Formula; Case; Functional; Remark; Result
CH2CHCHCH(ads) → CHCHCHCH(ads) + H(ads) on the Ru(0001) surface; -; r2SCAN+rVV10//rev-vdW-DF2; not checked against measurements; surface reaction energy ΔE, each adsorbate in its own cell -0.52 eV
W (110), bare; "reaction MoO2(acac)2 → C10H13MoO6* + H* (by C-H scission; MoO2(acac)2 = bis(acetylacetonato)dioxomolybdenum), 1.48 nm² surface unit cell"; r2SCAN+rVV10; "not checked against measurements; other bonds change too"; E(adsorbed products) − E(separated reactants) -7.36 eV
elementary step *SiCl → *Cl + *Si on Co(0001); -; rev-vdW-DF2; not checked against measurements; surface reaction energy ΔE, each adsorbate in its own cell -0.11 eV
a-SiO2 (4.1 OH/nm²); reaction O-H* + MoCp2H2 → O-MoH(C5H5)2* + H2 (MoCp2H2 = bis(cyclopentadienyl)dihydridomolybdenum), 1.45 nm² surface unit cell; optB88-vdW//r2SCAN+rVV10; "not checked against measurements; one patch of a glass that a learned potential made; the reference surface relaxed to a lower form; the slab has a lower form; the surface rearranged as it relaxed"; "E(adsorbed products) − E(separated reactants) -1.32 eV; ΔE, separated reactants → separated products -1.23 eV; byproduct desorption energy, E_des 0.08 eV"
MoO2(CH3)Br(ads) → MoO2Br(ads) + CH3(ads) on Mo(321); -; optB88-vdW//rev-vdW-DF2; this method puts whole depositions too far uphill; surface reaction energy ΔE, each adsorbate in its own cell -0.75 eV
SiF2CH3(ads) → SiFCH3(ads) + F(ads) on hexagonal MoSi2(10-11) (Si termination); -; r2SCAN+rVV10//rev-vdW-DF2; not checked against measurements; surface reaction energy ΔE, each adsorbate in its own cell -0.20 eV
SiCl4* → SiCl3* + Cl* step on the Si-terminated PtSi(011) slab (axes b < a < c); -; RPBE//rev-vdW-DF2; not checked against measurements; surface reaction energy ΔE, each adsorbate in its own cell -1.35 eV
otherwise clean Si(001)-(2×1) with all first-layer atoms being Ge; "reaction SiCl2* → SiCl* + Cl* (decomposition of an adsorbed fragment; the group's Cl moves to a surface Ge atom that is two bonds from its site) bridging the two atoms of one dimer (Ge and Ge), surface cell area 2.36 nm²"; HSE06-D3(BJ)//r2SCAN+rVV10; not checked against measurements; energy change of the reaction 0.45 eV